Simulation summary

Formula & Symmetry & Case & Functional & Remark & Result \\
\hline
α-quartz SiO$_2$ & P3$_2$21 & Hf–O defect pair ($\mathrm{Hf_{Si}}$–$\mathrm{O_{i}}$), charge +2, spin 1, about C1 symmetry, nucleus: O with 2 Si at 1.62 Å, 2.78 Å from the atom with the most spin & HSE06 & - & net p spin on the atom (in its PAW sphere) 0.011 electrons \\
Nb substituting for one Ta atom in the first layer of the Ta(110) surface & - & - & rev-vdW-DF2 & - & height of Nb above the clean surface's top atoms 0.03 Å; displacement of Nb from the lattice site 0.03 Å; distance from Nb to the nearest Ta 2.80 Å; Bader charge of Nb -0.01 e; largest displacement of a host atom 0.03 Å \\
gaseous GeMe2(OMe)2 & - & name: dimethoxydimethylgermane & G0W0@ωB97X-D3(BJ)//ωB97X-D3(BJ) & - & binding energy of occupied level 1 (counted from the highest, with levels of like energy grouped) 10.2 eV; binding energy of occupied level 2 (counted from the highest, with levels of like energy grouped) 10.6 eV; binding energy of occupied level 3 (counted from the highest, with levels of like energy grouped) 11.5 eV; binding energy of occupied level 4 (counted from the highest, with levels of like energy grouped) 11.7 eV; binding energy of occupied level 5 (counted from the highest, with levels of like energy grouped) 13.3 eV; binding energy of occupied level 6 (counted from the highest, with levels of like energy grouped) 14.3 eV \\
gas-phase dissociation VO(OEt)3 → V(OEt)3 + O & - & - & PBE0-D3(BJ)//ωB97X-D3(BJ) & not checked against measurements & bond dissociation energy at 0 K 5.91 eV \\
β-Ga$_2$O$_3$ & C2/m & Fe–Mg defect pair ($\mathrm{Fe_{Ga}}$–$\mathrm{Mg_{Ga}}$), charge -1, spin 5/2, on the Ga site with 6 O at a mean 2.00 Å and the Ga site with 6 O at a mean 2.00 Å, about C1 symmetry, nucleus: O with 3 Ga at 1.85 to 2.09 Å and 1 Fe at 2.07 Å, 2.07 Å from the atom with the most spin & DD-PBE0 on HSE06 geometries & - & isotropic ¹⁷O hyperfine coupling a -9.87 MHz; axial ¹⁷O hyperfine coupling b (A∥ = a + 2b) -2.89 MHz; quadrupole coupling eQVzz/h of ¹⁷O -2.82 MHz; net spin on the atom (in its Voronoi cell) 0.081 electrons \\
silicon replacing Hf at the (101) twin boundary in monoclinic HfO$_2$ & - & substituting on the most compressed Hf site, charge 0, one solute atom per 0.82 nm² & r2SCAN & not checked against measurements & segregation energy from a substitutional site in bulk HfO2 (negative if bound) -0.61 eV \\
InGaZnO$_4$ (amorphous, surface OH: 6.9 nm⁻²) & - & band of the bend of OH bonded to Ga and In (the highest in wavenumber of 4 such; one mode per cell) at the reacting site before the step O-H* + WF6 → O-WF5* + HF, 1.2 nm² cell & PBEsol & such values missed their lab check in r2SCAN+rVV10; one small patch, and a learned potential made the glass & harmonic wavenumber 1073 cm-1 \\
amorphous InGaZnO_x (In/Ga/Zn molar ratio 5/1/6) & - & Ga atom (bonded to 5 O; 2.95 Å from the defect) at interstitial H (charge -1; as H on metal; nearest metals In at 1.8 Å, Ga at 2.2 Å, Zn at 2.6 Å, Zn at 2.7 Å and Ga at 2.9 Å) & LAK on r2SCAN geometries & such values missed their lab check; a learned potential made the glass; usually not the lowest form at this charge & quadrupole coupling C_Q of ⁷¹Ga 14.4 MHz \\
Mo & Im-3m & cleavage through a sheet of Cd on Mo sites in the (100) plane, 2.52 Cd per nm² or 1 per 4 primitive cells of the plane, neutral cell, cut between atomic planes 1.58 Å apart & r2SCAN & this method missed its lab check; r2SCAN probably overstates the clean faces' magnetism & change in the relaxed work of separation per Cd atom (its segregation energy from the crystal to the new surface, negative if it embrittles) -3.05 eV; relative change in the relaxed work of separation (from the pure crystal's) -18.1 % \\
HfAl$_2$O$_5$ in non-crystalline form & - & reaction Hf-O + NH3 → Hf-NH2 + H-O of one molecule with one Hf-O bond, at one 1.95 Å bond picked for a low transition state, with the attacked Hf bonded to 6 O, and the leaving O to 1 Al and 1 Hf at an angle of 161° to the bond & r2SCAN+rVV10 & not checked against measurements; a learned potential made the glass; other bonds change too; the search is unsure in glasses with a metal; includes a lasting rearrangement of the glass & energy of the molecule beside the bond before it reacts (relative to the free gas and the empty glass) 0.74 eV \\
4H-SiC & - & Si-site Pd, 4H polytype, hexagonal (h) Si site, charge +2, no free-carrier scattering, averaged over directions & HSE06 (partly with r2SCAN force constants) + T-matrix and Boltzmann transport & the same calculation in r2SCAN missed its lab check on dopants that give free carriers; the defect's scattering is probably a little low; rough, as it's largely extrapolated to long waves; from a small supercell, whose images affect the defect strongly & lattice thermal conductivity at 300 K (1e21 defects/cm³) 57.7 W/(m K) \\
W & Im-3m & Sc diffusion by exchange with a vacancy, on W's site, paired with a vacancy of W & RPBE on r2SCAN geometries & not checked against measurements & migration barrier (in all three dimensions) 1.68 eV; top of the highest hop in which the guest moves (above the lowest guest-vacancy pair) 0.79 eV; solute-vacancy binding energy (positive if they attract) 0.09 eV \\